Within HSE06, Er(OH)2Br (P21/m) (remark: 4f levels left out) is found to have a computed band gap of 5.24 eV.